B3PW91 gives β-BeO a calculated energy band gap of 9.49 eV. When BeO (P63mc) is measured, the band gap is 10.4 eV.

hybrid DFT (HSE06) predicts that a (100)-cut slab of W<sub>2</sub>Pt<sub>4</sub>Ni<sub>3</sub> (~8 Å thick, indexed on the ordered crystal's axes) has a DOS within ~0.2 eV of E<sub>F</sub> of 0.452 states/eV per atom.

HSEsol gives the (10-10) surface of RuCo3 (space group P-3m1) (4.4 Å film) a workfunction of 4.71 eV.

DFT (r2SCAN) predicts that the (101) surface of Hf4SiP (space group P4/mcc) (8.1 Å film) has a mean distance to the closest neighbouring atom of 2.654 Å, a film thickness (nucleus to nucleus) of 6.597 Å and a shortest interatomic distance d<sub>min</sub> of 2.566 Å.

vdW-DF gives the (010) surface of Ga2AlNAs2 (space group Cm) (5.6 Å film) a calculated energy band gap of 0.81 eV.

DFT-PBEsol predicts that a zinc atom occupying a cobalt lattice site in TaIrCo<sub>4</sub> (space group F-43m) (substituted fraction x = 1/16) has a substitution energy of 0.00 eV.

DFT-PBEsol gives a neutral Sn-on-Te antisite (next to 2 Re and 1 Sn) in Re3SnS4Te4 (space group R3m) (24-atom cell, from the pure elements) a formation enthalpy of 0.82 eV.

DFT (r2SCAN) gives Ag substituting for Li in LiBa2RuO6 (space group Fm-3m) (1 in 4) a cell parameter a of 8.128 Å, an average distance from the dopant site to its 6 nearest neighbors of 2.157 Å and a relative change in volume per atom of 2.490 %.

DFT-PBEsol gives a silver atom occupying a lead lattice site (11-fold site) in Ba<sub>3</sub>Pb<sub>5</sub> (space group Cmcm) (substituted fraction x = 1/20) a DOS within ~0.4 eV of E<sub>F</sub> of 0.535 states/eV per atom.

r²SCAN+D3(BJ)+SOC gives a neutral scandium antisite on the gold site in Sc<sub>4</sub>AuZnGa<sub>2</sub> (space group R-3m) (simulation box of 32 atoms) a DOS within ~0.4 eV of E<sub>F</sub> of 0.776 states/eV per atom.

vdW-DF gives Ba<sub>2</sub>CuZn (space group R3m) a DOS within ~0.2 eV of E<sub>F</sub> of 0.763 states/eV per atom and a mean Fermi velocity ⟨v<sub>F</sub>⟩ of 4.179 10⁵ m/s.

DFT-PBEsol predicts that a silicon atom occupying a gallium lattice site in Ca<sub>3</sub>Ir<sub>2</sub>Ga (space group R-3c) (substituted fraction x = 1/4) has a substitution energy of -0.60 eV.

DFT (r2SCAN) gives a (101)-oriented Zr<sub>4</sub>AuGe surface (space group P4/mcc) (8.4 Å thick) a surface formation energy of 1.71 J/m^2.

DFT (r2SCAN) gives Cs<sub>2</sub>TaClBr<sub>5</sub> (space group I4mm) a DOS within ~0.4 eV of E<sub>F</sub> of 0.798 states/eV per atom.

PET-OMAD-S (machine-learned potential) predicts that a neutral Rh vacancy in MgLaRh4 (space group F-43m) (24-atom cell, from the pure elements) has a formation enthalpy of 1.13 eV.

DFT-PBEsol predicts that a neutral magnesium-site vacancy (next to 8 Au and 6 Mg) in Mg<sub>5</sub>Au<sub>6</sub>Ga (space group C2/m) (simulation box of 24 atoms) (remark: doubtful) has a DOS within ~0.4 eV of E<sub>F</sub> of 0.312 states/eV per atom.

r²SCAN+D3(BJ)-ATM gives a (11-20)-oriented Y<sub>2</sub>LuScO<sub>6</sub> surface (space group P-6m2) (5.4 Å thick) an ionisation energy of 4.50 eV.

hybrid DFT (HSE06) predicts that a neutral La vacancy (next to 1 La, 12 Ni and 3 Sc) in La3ScNi8 (space group Cm) (36-atom cell, from the pure elements) (remark: doubtful: it includes the strain energy of another functional's geometry) has a formation enthalpy of -1.20 eV.

vdW-DF-cx predicts that a neutral nickel interstitial in Ni<sub>5</sub>GaSe<sub>8</sub> (space group I-4m2) (simulation box of 28 atoms) has a DOS within ~0.4 eV of E<sub>F</sub> of 0.669 states/eV per atom.

r²SCAN+D3(BJ) gives an iodine atom occupying a tellurium lattice site (site 2 of 3) in Sb<sub>4</sub>Se<sub>3</sub>Te<sub>3</sub> (space group Cm) (substituted fraction x = 1/9) a substitution energy of 0.08 eV.

MACE-MPA-0 (machine-learned potential) gives a neutral platinum-site vacancy (site 5 of 5) in TiFePt<sub>14</sub> (space group P4/mmm) (32-atom host supercell, chemical potentials taken from the elemental phases) a formation enthalpy of 1.40 eV.

rVV10 gives an arsenic atom occupying a sulfur lattice site (site 4 of 4) in TaW<sub>3</sub>S<sub>8</sub> (space group Imm2) (substituted fraction x = 1/16) a DOS within ~0.4 eV of E<sub>F</sub> of 0.300 states/eV per atom.

HISS gives a (110)-cut slab of SrCaMgP<sub>2</sub> (~8 Å thick, indexed on the ordered crystal's axes) a calculated direct gap E<sub>g</sub>,dir of 1.601 eV.

DFT (LDA) predicts that a zinc atom occupying a palladium lattice site in Ti<sub>6</sub>PdAu (space group Pm-3) (substituted fraction x = 1/4) (remark: doubtful: it includes the strain energy of another functional's geometry) has a substitution energy of 0.84 eV.